Formula  Symmetry  Case  Method  Result
CuO  P42/mmc  +1.5% biaxial strain in the (001) plane  PET-OMat-S (machine-learned potential)  lowest zone-centre optic mode frequency (negative when imaginary) 167.5 cm^-1
211 MAX phase V2AlC  -  +2% strain applied along the [0001] axis  r²SCAN  volume per atom 12.0 A^3/atom
CdSn5Se6  Cmm2  uniaxial [010] strain of +1%, laterally clamped  rVV10  mean nearest-neighbour (NN) spacing 2.900 Å; minimum first-shell coordination distance d_min of Cd 2.739 Å; longest Cd bond length in the first coordination shell 2.739 Å
Ti5ZrN6  P-3m1  -  PBE  volume per atom 10.0 A^3/atom
In4SbAs2P  P-42m  -1% biaxial strain in the (110) plane  SevenNet-0 (machine-learned potential)  total energy per atom referenced to zero strain 1.154 meV atom⁻¹; average in-plane normal stress (+ tensile, − compressive) -0.607 GPa
HfSnO4  R-3m  at 10 GPa  GLLB-SC  computed Eg 4.77 eV
Mo2As2O  R-3m  -  LAK  volume per atom 20.8 A^3/atom
Cs2LiGaH4F2  C2/m  +2% strain applied along the [001] axis  PBE+D4  CBM effective mass 0.60 m_0